r2SCAN with HSE06 band edges run on CaGa2P2 (P63/mmc) finished: p type limit above valence band = -1.21 eV, n type limit below conduction band = 0.24 eV
r2SCAN with HSE06 band edges run on BaMg3TiN4 (barium magnesium titanium nitride) (Cm) finished: p type limit above valence band = 1.29 eV, n type limit below conduction band = 0.77 eV
r2SCAN with HSE06 band edges run on RuAsSe (P21) finished: p type limit above valence band = 0.58 eV, n type limit below conduction band = 0.55 eV
r2SCAN+rVV10 with HSE06 band edges run on LiTlHPO3 (C2) finished: p type limit above valence band = 1.78 eV, n type limit below conduction band = 1.83 eV
r2SCAN with HSE06 band edges run on MgCN2 (R-3m) (remark: only lower bounds) finished: p type limit above valence band = 1.26 eV, n type limit below conduction band = 0.82 eV
r2SCAN+rVV10 with HSE06 band edges run on As2SeS2 (P2_1/c) finished: p type limit above valence band = -0.06 eV, n type limit below conduction band = -0.05 eV
r2SCAN with HSE06 band edges run on CaMgB14 (calcium magnesium boride) (Imma) finished: p type limit above valence band = -0.19 eV, n type limit below conduction band = 0.36 eV
r2SCAN with HSE06 band edges run on PtF4 (platinum tetrafluoride) (Fdd2) (remark: only lower bounds) finished: p type limit above valence band = -1.42 eV
r2SCAN with HSE06 band edges run on La4Zr3O12 (lanthanum zirconium oxide) (P1) finished: p type limit above valence band = 1.57 eV, n type limit below conduction band = 1.49 eV
r2SCAN with HSE06 band edges run on Cu3PSe3S (Cm) finished: p type limit above valence band = -1.01 eV, n type limit below conduction band = 0.60 eV
r2SCAN+rVV10 with HSE06 band edges run on Ba3TiS5 (barium titanium sulfide) (I4/mcm) finished: p type limit above valence band = 0.21 eV, n type limit below conduction band = -0.26 eV
r2SCAN with HSE06 band edges run on HgBeSe2 (mercury beryllium selenide) (I-42d) finished: p type limit above valence band = -0.23 eV, n type limit below conduction band = 0.27 eV
r2SCAN with HSE06 band edges run on Ba2ZnO3 (barium zinc oxide) (C2/c) finished: p type limit above valence band = 0.46 eV, n type limit below conduction band = 0.92 eV
r2SCAN+rVV10 with HSE06 band edges run on orthorhombic vanadium(V) oxide (Pmmn) finished: p type limit above valence band = 1.98 eV, n type limit below conduction band = -0.29 eV
r2SCAN+rVV10 with HSE06 band edges run on Ag3VSe3S (R3m) (remark: only lower bounds) finished: p type limit above valence band = -0.26 eV, n type limit below conduction band = 0.80 eV
r2SCAN with HSE06 band edges run on Sr2Bi2O7 (strontium bismuth oxide) (Imma) finished: p type limit above valence band = 1.43 eV, n type limit below conduction band = -1.45 eV
r2SCAN+rVV10 with HSE06 band edges run on 2H-MoTe2 (P63/mmc) finished: p type limit above valence band = -1.19 eV, n type limit below conduction band = -0.85 eV
r2SCAN with HSE06 band edges run on Nd(SO4)(OH) (neodymium hydroxysulfate) (P2_1/c) (remark: only lower bounds) finished: p type limit above valence band = 1.85 eV, n type limit below conduction band = 2.86 eV
r2SCAN with HSE06 band edges run on SrLuCuS3 (strontium lutetium copper sulfide) (Cmcm) finished: p type limit above valence band = -0.24 eV, n type limit below conduction band = 0.68 eV
r2SCAN with HSE06 band edges run on NaErO2 (sodium erbium oxide) (C2/c) finished: p type limit above valence band = 0.94 eV, n type limit below conduction band = 1.16 eV
r2SCAN+rVV10 with HSE06 band edges run on PdGeSeS2 (C2/m) finished: p type limit above valence band = 0.16 eV, n type limit below conduction band = -0.20 eV
r2SCAN with HSE06 band edges run on Zn2Te3O8 (C2/c) finished: p type limit above valence band = 1.26 eV, n type limit below conduction band = 1.35 eV
r2SCAN+rVV10 with HSE06 band edges run on K3AlP2 (potassium aluminum phosphide) (P-1) (remark: only lower bounds) finished: p type limit above valence band = 0.00 eV, n type limit below conduction band = -0.07 eV
r2SCAN with HSE06 band edges run on Tb3Cu3Sb4 (I-43d) finished: p type limit above valence band = -0.68 eV, n type limit below conduction band = -0.09 eV
r2SCAN with HSE06 band edges run on luzonite Cu3AsS4 finished: p type limit above valence band = -1.16 eV, n type limit below conduction band = 0.18 eV
r2SCAN+rVV10 with HSE06 band edges run on PtO2 (platinum dioxide) (P6_3mc) (remark: only lower bounds) finished: p type limit above valence band = -0.59 eV, n type limit below conduction band = -0.42 eV
r2SCAN with HSE06 band edges run on Sc2Se2S (C2/m) finished: p type limit above valence band = 0.31 eV, n type limit below conduction band = -0.42 eV
r2SCAN with HSE06 band edges run on Ti-Fe-Ir-Al compound TiFeIrAl (F-43m) finished: p type limit above valence band = -0.08 eV, n type limit below conduction band = 0.71 eV
r2SCAN+rVV10 with HSE06 band edges run on Ba2GeTe2Se2 (P2_1/m) finished: p type limit above valence band = -0.33 eV
r2SCAN with HSE06 band edges run on Ag2MgSiS4 (I-4) finished: p type limit above valence band = 0.39 eV, n type limit below conduction band = 1.39 eV
r2SCAN with HSE06 band edges run on NaBa4Sb3O12 (Im-3m) finished: p type limit above valence band = 1.17 eV, n type limit below conduction band = -0.52 eV
r2SCAN with HSE06 band edges run on Cu2InBSe4 (I-4) finished: p type limit above valence band = -0.28 eV, n type limit below conduction band = 1.09 eV